First-principles data

Q: What does r2SCAN + spin-orbit coupling give for SrAlGeH (P3m1)?
A: The r2SCAN gap with the coupling is 0.97 eV.

Task: estimate the r2SCAN + spin-orbit coupling result for rhombohedral NaTlIn2Br8 (sodium thallium indium bromide) (R32).
Answer: r2SCAN gap with the coupling 3.29 eV

Q: What does r2SCAN + spin-orbit coupling give for monoclinic TlUO8HSe2 (P21/c)?
A: The r2SCAN gap with the coupling is 2.16 eV.

Q: What does r2SCAN + spin-orbit coupling give for monoclinic K2Sn3Cl8 (potassium tin chloride) (C2/m)?
A: The r2SCAN gap with the coupling is 3.18 eV.

Task: estimate the r2SCAN + spin-orbit coupling result for orthorhombic FrK3S2 (francium potassium sulfide) (Pmc21).
Answer: r2SCAN gap with the coupling 2.64 eV

Task: estimate the r2SCAN + spin-orbit coupling result for monoclinic LiBH2 (Cm).
Answer: r2SCAN gap with the coupling 2.76 eV

Task: estimate the r2SCAN + spin-orbit coupling result for Rb3Sr3IO8 (R-3m).
Answer: r2SCAN gap with the coupling 0.80 eV

Task: estimate the r2SCAN + spin-orbit coupling result for triclinic C12H11BrN2O2S (P-1).
Answer: r2SCAN gap with the coupling 2.18 eV